CCSD(T)//ωB97X-D3(BJ) run on the gas-phase reaction Al(CH3)3 + HOSiH2OSiH2OH → Al(OSiH2OSiH2OH)(CH3)2 + CH4, path: proton relay through the neighboring OH; second reactant: a molecular model of a pair of neighbouring silanols; surface modeled: silica (remark: not checked against measurements; the direct proton transfer may be lower) finished: enthalpy of the singlet transition state relative to the separated reactants at 298 K = -28.9 kJ/mol
PBEsol on HSE06 geometries run on monoclinic zirconium dioxide, defect pair of hydrogen in an interstitial position and hydrogen in an interstitial position, defect charge -1, electron spin 1/2, point symmetry ~C1 (remark: this charge is never the stable one) finished: total spin population on the H atoms = 0.02 electrons, total spin population on the O atoms = 0.30 electrons, total spin population on the Zr atoms = 0.68 electrons
RPBE//rev-vdW-DF2 run on the reaction CH3CH(CH3)NCHCNCH(CH3)CH3* → CH3CH(CH3)NCHCNC(CH3)CH3* + H* on Si-terminated NiSi2(111) finished: activation energy (E_a) relative to the adsorbed reactant state = 0.74 eV
hybrid DFT (HSE06) run on vacant N site close to the coherent, pseudomorphic Al₀.₂₅Ga₀.₇₅N/GaN(0001) interface, depth 6.2 Å in GaN, interface 2 = N-polar (000-1) GaN meeting Al₀.₂₅Ga₀.₇₅N, 4 Ga nearest neighbours (remark: one site in one model; this method missed its lab check) finished: vertical CTL from q = +1 to q = 0 with respect to the GaN VBM = 3.70 eV, structural relaxation energy after vertical charging, q = +1 to q = 0 = 0.60 eV, vertical CTL from q = 0 to q = +1 with respect to the GaN VBM = 2.29 eV, structural relaxation energy after vertical charging, q = 0 to q = +1 = 0.81 eV, configuration coordinate displacement ΔQ for the +1/0 transition = 3.2 amu^½ Å
DFT (r2SCAN) run on α-quartz SiO2 (P3221), Al on Si's site next to As on Si's site, charge 0, atom: Al with 4 O at 1.71 to 1.81 Å, part of the defect finished: QTAIM atomic charge of Al in the ground state = 2.49 e
rev-vdW-DF2 run on the reaction H2O* → OH* + H* on Mo(110) precovered with 2.7 CH2CHCH2 per nm², 1.12 nm² cell (remark: this method missed its lab check on clean surfaces' barriers; any barrier to entering the layer is left out) finished: transition-state energy relative to the gas-phase reactant = -0.21 eV
PBE0-D3(BJ) run on gaseous TiCl(OH)3 finished: total dipole moment = 3.59 D, energy of the highest-lying occupied molecular orbital = -8.70 eV, calculated HOMO-LUMO energy gap = 6.90 eV, zero-point energy (ZPE) = 105.2 kJ/mol, entropy at 298 K and standard pressure = 370 J/(mol K), harmonic vibrational frequency of the most intense IR band = 3939 cm^-1
DFT (r2SCAN) run on alpha-aluminum oxide, cadmium at the aluminum position, charge -1, atom: Al with 6 O at 1.90 to 1.93 Å, 2.9 Å from the defect finished: QTAIM atomic charge of Al in the ground state = 2.51 e, Δq_Bader(Al) relative to the pristine bulk = 0.00 e
PBE0-D3(BJ)/SMD//B3LYP-D4 run on Si-Si scission by HF₂⁻(aq) (Si model cluster: Si(OH)₃-SiH₃), 1 further explicit water, etchant at 1 mol/L, associative path (remark: this method missed its lab check; with so few waters the separated reactants lie too high, so the etchant seems too reactive) finished: ΔG‡(25 °C, largest rise from reactants or any earlier minimum) = 55.2 kJ/mol, lg(k/s⁻¹) per bond from Eyring theory at 25 °C and c(etchant) = 1 mol/L = 3.1
transition-state theory on r2SCAN+rVV10 run on bare C54-TiSi₂(001) slab, tricarbonyl(trimethylenemethane)ruthenium adsorbed on a full inhibitor layer of (dimethylamino)trimethylsilane (bound by SiMe3(NMe2) → SiC3H9* + C2H6N*; 1.3 per nm²), A = 1.57 nm², P = 10 Pa (remark: not checked against measurements; the slab has a lower form; with estimated vibrations) finished: log10 of the equilibrium site occupancy (fraction of sites) by the intact molecule at 250 °C, neglecting reactions = -9.1
HSE06 on r2SCAN+rVV10 geometries run on perovskite CaHfO3, (111) film at 0% biaxial strain, space group P21/c (remark: not checked against measurements) finished: calculated electronic band gap = 6.1 eV
PBE0-D3(BJ)//ωB97X-D3(BJ) run on reaction SeO₂Br(g) + e⁻ → SeOBr⁺(g) + O(g) + 2e⁻ (remark: not checked against measurements) finished: minimum energy thermochemically required for the reaction at 0 K = 11.87 eV
HSE06 ΔSCF run on HfO₂/Ge(001), Ge atom (bonded to 4 Ge at 2.45 to 2.46 Å; 7.6 Å into the Ge from the interface) in a stack (remark: atoms' shifts narrowly missed their lab check; one small model of the interface) finished: ΔE_B(Ge 2p) referenced to the average line position inside the germanium = 0.00 eV
hybrid DFT (HSE06) run on wurtzite GaN (P63mc), interstitial K finished: K–N nearest-neighbour bond length for charge +1 = 2.23 Å
r2SCAN+rVV10 run on Zr₂Al₂O₇ with an amorphous structure, one He atom, at rest in the lowest-energy site of one cell, centered 2.55 Å from the nearest atom of the pristine glass, shortest contact He–O 2.57 Å (remark: a learned potential made the glass) finished: highest harmonic frequency from the guest-only partial Hessian = 300 cm^-1, harmonic vibrational frequency of the guest's 2nd highest mode with the glass atoms frozen = 270 cm^-1, 3rd highest harmonic eigenfrequency of the guest with the glass immobilised = 200 cm^-1
PBEsol on HSE06 geometries run on beta-silicon nitride, defect pair of titanium at the silicon position and a nitrogen vacancy, charge 0, spin 1/2, on the N site with 3 Si at a mean 1.73 Å, about Cs symmetry, nucleus: Si with 4 N at 1.70 to 1.75 Å, 2.96 Å from the atom with the most spin, mean of 2 alike finished: net unpaired spin inside the atomic Voronoi polyhedron = 0.004 electrons